Calculated properties

| Formula | Symmetry | Case | Theory | Magnetization integrated within the sphere around each topmost Cr atom [Bohr magnetons] |
|---|---|---|---|---|
| (100) CrF5 surface | Pbcm, orthorhombic | F-terminated, with F and Cr beneath | r2SCAN+U+rVV10 | 0.83 |